DFT results

Pt3AuZn4 (space group P4/mmm), (110) surface, 4.0 Å film
functional: DFT-HSE06
vacuum work function: 4.7 eV

SrRuP (space group P4/nmm), (100) surface, 6.0 Å film
functional: DFT-r2SCAN
vacuum work function: 3.3 eV